Calculated properties

- Ni₂RhCr (P4/mmm, No. 123), vanadium-for-Cr substitution, 1-in-8 replacement: DFT (PBEsol) cell parameter a 3.565 Å, cell length c 3.630 Å, average bond length at the dopant site (12 nearest neighbors) 2.535 Å, relative change in volume per atom 0.201 %
- SnAg₅Mg₆ (Immm, No. 71): DFT (r2SCAN) (remark: doubtful: the k-mesh, or the interpolation on it, may be too coarse) cell parameter a 4.624 Å, b-axis lattice constant 6.978 Å, cell length c 14.00 Å